Q: What does HSE06 + SOC give for holes in Pb3Zr2TiO9 (Cm)?
A: The S at carrier concentration 1e+18 cm⁻³ and T = 600 K is 589 μV K⁻¹, the S at carrier concentration 1e+19 cm⁻³ and T = 600 K is 394 μV K⁻¹, the S at carrier concentration 1e+20 cm⁻³ and T = 600 K is 218 μV K⁻¹ and the S at carrier concentration 1e+21 cm⁻³ and T = 600 K is 93 μV K⁻¹.

Q: What does HSE06 + SOC give for hole carriers in wurtz-stannite Cu2HgSiSe4?
A: The S at carrier concentration 1e+18 cm⁻³ and T = 600 K is 613 μV K⁻¹, the S at carrier concentration 1e+19 cm⁻³ and T = 600 K is 417 μV K⁻¹, the S at carrier concentration 1e+20 cm⁻³ and T = 600 K is 236 μV K⁻¹ and the S at carrier concentration 1e+21 cm⁻³ and T = 600 K is 98 μV K⁻¹.

Task: estimate the r2SCAN + SOC result for electron transport in HfZrON2 (I4mm, No. 107).
Answer: S at carrier concentration 1e+18 cm⁻³ and T = 600 K -567 μV K⁻¹, S at carrier concentration 1e+19 cm⁻³ and T = 600 K -368 μV K⁻¹, S at carrier concentration 1e+20 cm⁻³ and T = 600 K -173 μV K⁻¹ and S at carrier concentration 1e+21 cm⁻³ and T = 600 K -29 μV K⁻¹

Task: estimate the r2SCAN + SOC result for holes in Sr2Bi2O7 (Imma) (remark: The undoped crystal's own electrons and holes change the coefficient by 10 μV/K or more up to 10¹⁸ per cm³ at 600 K and up to 10¹⁹ at 900 K, and the second set's often at heavier doping and lower temperature too. Those values, of which some even have their sign reversed, hang on the gap, and on giving electrons and holes the same relaxation time. r2SCAN usually makes a gap too narrow. HSE06 gives these bands a gap of 1.71 eV).
Answer: S at carrier concentration 1e+18 cm⁻³ and T = 600 K 734 μV K⁻¹, S at carrier concentration 1e+19 cm⁻³ and T = 600 K 560 μV K⁻¹, S at carrier concentration 1e+20 cm⁻³ and T = 600 K 362 μV K⁻¹ and S at carrier concentration 1e+21 cm⁻³ and T = 600 K 168 μV K⁻¹

Q: What does HSE06 + SOC give for hole carriers in Cd2ZnTe3 (Cc, No. 9)?
A: The S at carrier concentration 1e+18 cm⁻³ and T = 600 K is 556 μV K⁻¹, the S at carrier concentration 1e+19 cm⁻³ and T = 600 K is 360 μV K⁻¹, the S at carrier concentration 1e+20 cm⁻³ and T = 600 K is 176 μV K⁻¹ and the S at carrier concentration 1e+21 cm⁻³ and T = 600 K is 56 μV K⁻¹.

Q: What does r2SCAN + SOC give for electron transport in ordered W0.5Mo0.5O3 (Amm2, No. 38)?
A: The S at carrier concentration 1e+18 cm⁻³ and T = 600 K is -652 μV K⁻¹, the S at carrier concentration 1e+19 cm⁻³ and T = 600 K is -455 μV K⁻¹, the S at carrier concentration 1e+20 cm⁻³ and T = 600 K is -266 μV K⁻¹ and the S at carrier concentration 1e+21 cm⁻³ and T = 600 K is -92 μV K⁻¹.

Q: What does r2SCAN + SOC give for electron transport in tetragonal Ba2YTaO6?
A: The S at carrier concentration 1e+18 cm⁻³ and T = 600 K is -688 μV K⁻¹, the S at carrier concentration 1e+19 cm⁻³ and T = 600 K is -490 μV K⁻¹, the S at carrier concentration 1e+20 cm⁻³ and T = 600 K is -298 μV K⁻¹ and the S at carrier concentration 1e+21 cm⁻³ and T = 600 K is -130 μV K⁻¹.

Q: What does r2SCAN + SOC give for hole carriers in Yb4As2O (I4/mmm, No. 139) (remark: The undoped crystal's own electrons and holes change the coefficient by 10 μV/K or more up to 10²¹ per cm³ at 300 K, up to 10²¹ at 600 K and up to 10²¹ at 900 K, and the second set's often at heavier doping and lower temperature too. Those values, of which some even have their sign reversed, hang on the overlap, and on giving electrons and holes the same relaxation time. r2SCAN can close a real gap; The holes are so heavy that they may hop rather than move in bands, which the calculation assumes)?
A: The S at carrier concentration 1e+18 cm⁻³ and T = 600 K is -115 μV K⁻¹, the S at carrier concentration 1e+19 cm⁻³ and T = 600 K is -115 μV K⁻¹, the S at carrier concentration 1e+20 cm⁻³ and T = 600 K is -116 μV K⁻¹ and the S at carrier concentration 1e+21 cm⁻³ and T = 600 K is -127 μV K⁻¹.

Task: estimate the r2SCAN + SOC result for electron transport in ReNCl4 (I4, No. 79) (remark: The undoped crystal's own electrons and holes change the coefficient by 10 μV/K or more up to 10¹⁹ per cm³ at 900 K, and the second set's often at heavier doping and lower temperature too. Those values hang on the gap, and on giving electrons and holes the same relaxation time. r2SCAN usually makes a gap too narrow. HSE06 gives these bands a gap of 1.87 eV).
Answer: S at carrier concentration 1e+18 cm⁻³ and T = 600 K -687 μV K⁻¹, S at carrier concentration 1e+19 cm⁻³ and T = 600 K -489 μV K⁻¹, S at carrier concentration 1e+20 cm⁻³ and T = 600 K -294 μV K⁻¹ and S at carrier concentration 1e+21 cm⁻³ and T = 600 K -117 μV K⁻¹

Q: What does HSE06 + SOC give for electrons in KZn2(BO3)Br2 (R32)?
A: The S at carrier concentration 1e+18 cm⁻³ and T = 600 K is -476 μV K⁻¹, the S at carrier concentration 1e+19 cm⁻³ and T = 600 K is -282 μV K⁻¹ and the S at carrier concentration 1e+20 cm⁻³ and T = 600 K is -112 μV K⁻¹.

Task: estimate the HSE06 + SOC result for electron transport in SnBrCl (Pnma, No. 62).
Answer: S at carrier concentration 1e+18 cm⁻³ and T = 600 K -627 μV K⁻¹, S at carrier concentration 1e+19 cm⁻³ and T = 600 K -429 μV K⁻¹, S at carrier concentration 1e+20 cm⁻³ and T = 600 K -233 μV K⁻¹ and S at carrier concentration 1e+21 cm⁻³ and T = 600 K -65 μV K⁻¹

Task: estimate the HSE06 + SOC result for electron transport in CoGeS (P2_1/c, No. 14).
Answer: S at carrier concentration 1e+18 cm⁻³ and T = 600 K 139 μV K⁻¹, S at carrier concentration 1e+19 cm⁻³ and T = 600 K -234 μV K⁻¹, S at carrier concentration 1e+20 cm⁻³ and T = 600 K -344 μV K⁻¹ and S at carrier concentration 1e+21 cm⁻³ and T = 600 K -159 μV K⁻¹

Q: What does HSE06 + SOC give for electron transport in Ba2Si3O8 (P2_1/c, No. 14)?
A: The S at carrier concentration 1e+18 cm⁻³ and T = 600 K is -486 μV K⁻¹, the S at carrier concentration 1e+19 cm⁻³ and T = 600 K is -291 μV K⁻¹ and the S at carrier concentration 1e+20 cm⁻³ and T = 600 K is -118 μV K⁻¹.

Q: What does r2SCAN + SOC give for electron transport in Pd2In2O7 pyrochlore (remark: The electrons are so heavy that they may hop rather than move in bands, which the calculation assumes)?
A: The S at carrier concentration 1e+18 cm⁻³ and T = 600 K is -866 μV K⁻¹, the S at carrier concentration 1e+19 cm⁻³ and T = 600 K is -668 μV K⁻¹, the S at carrier concentration 1e+20 cm⁻³ and T = 600 K is -470 μV K⁻¹ and the S at carrier concentration 1e+21 cm⁻³ and T = 600 K is -272 μV K⁻¹.

Task: estimate the r2SCAN + SOC result for electron transport in Mg3BN3 (P4/mmm, No. 123) (remark: The undoped crystal's own electrons and holes change the coefficient by 10 μV/K or more up to 10¹⁸ per cm³ at 600 K and up to 10¹⁹ at 900 K, and the second set's often at heavier doping and lower temperature too. Those values hang on the gap, and on giving electrons and holes the same relaxation time. r2SCAN usually makes a gap too narrow. HSE06 gives these bands a gap of 1.26 eV).
Answer: S at carrier concentration 1e+18 cm⁻³ and T = 600 K -422 μV K⁻¹, S at carrier concentration 1e+19 cm⁻³ and T = 600 K -250 μV K⁻¹ and S at carrier concentration 1e+20 cm⁻³ and T = 600 K -95 μV K⁻¹

Task: estimate the r2SCAN + SOC result for electron transport in ordered ZnTe0.5Se0.5 (I-42d, No. 122).
Answer: S at carrier concentration 1e+18 cm⁻³ and T = 600 K -315 μV K⁻¹, S at carrier concentration 1e+19 cm⁻³ and T = 600 K -140 μV K⁻¹ and S at carrier concentration 1e+20 cm⁻³ and T = 600 K -48 μV K⁻¹